Simulation summary

1. KAlSiS4 [P422, tetragonal]: r2SCAN formation energy -1.25 eV/atom
2. CaNi4P2 [P4_2/mnm, tetragonal]: r2SCAN volume 12.7 Å³/atom
3. SrHg(CO3)2 [R-3, rhombohedral]: r2SCAN formation energy -1.72 eV/atom
4. LiCdAlP2 [P-4m2, tetragonal]: r2SCAN+rVV10 formation energy -0.52 eV/atom
5. Mg5Zr [P-62m]: r2SCAN density 2.62 g/cm³, energy above competing phases 130 meV/atom, cohesive energy 2.24 eV/atom, states at Fermi level 0.64 per eV per atom
6. TaW4Ge2Si [I4/mcm, tetragonal]: r2SCAN bulk modulus 248 GPa
7. Ta7Co6 [R-3m, rhombohedral]: r2SCAN density 14.73 g/cm³, energy above competing phases 52 meV/atom, cohesive energy 6.61 eV/atom
8. MgVO3 [Cmcm, orthorhombic]: PBE density 2.87 g/cm³, energy above competing phases -23 meV/atom, cohesive energy 5.80 eV/atom
9. CaThF6 [P-6, hexagonal]: PBE0 volume 15.1 Å³/atom
10. SrCa2WO6 [Pc, monoclinic], gap: HSE06: the Bethe-Salpeter equation (on r2SCAN's bands) binding energy of the lowest singlet exciton by the Bethe-Salpeter equation 1.444 eV, height of the first bright exciton above the lowest singlet 581 meV, separation of the lowest singlet from the first that isn't dark 430 meV, total oscillator strength of the first bright exciton 0.32 per nm³, best-polarised oscillator strength of the first bright exciton 1.0 per nm³, height of the lowest singlet exciton above the lowest triplet 360.0 meV
11. dysprosium aluminate perovskite: PBE volume 10.4 Å³/atom
12. SrHgPb [P63mc]: HSE06 calculated band gap 0.00 eV